## SrAg₂AlSe₄ [No. 23]
PET-OMAD-S (machine-learned potential) results
formation energy from the elements: -0.80 eV per atom

## V₅Al₃(100) surface [No. 119], 9.2 Å thin film
r2SCAN results
vacuum work function: 4.53 eV

## Cr5Ir4 [I4/mmm]
MACE-MPA-0 (machine-learned potential) results
bulk modulus K: 197 GPa

## KZnP(112̄0) surface [No. 194], 6.1 Å thin film
HSE06 results
computed minimum direct band gap: 1.779 eV